Computed values

[PBEsol] HgCd₂Mg₃Te₆ [Cm, monoclinic]: volume = 33.9 Å^3/atom
[r²SCAN] NiCu4Al2 [R-3m]: volume = 12.2 Å^3/atom
[HSE06] ordered Hf₁.₅Ti₀.₅N [Amm2, orthorhombic]: average DOS within approximately ±0.2 eV of the Fermi level = 0.308 states/eV per atom
[PBEsol] K2MgCl2Br2 [I4/mmm]: ΔEf = -1.90 eV per atom